Calculated properties

- orthorhombic calcium zirconium trioxide: PBE0 calculated smallest valence-to-conduction band separation at the same k-point 6.43 eV, density 4.64 g/cm^3, decomposition energy (negative if stable) -20 meV per atom; vs experimental value: density = 4.621 g/cm³ (perovskite type, X-ray cell volume)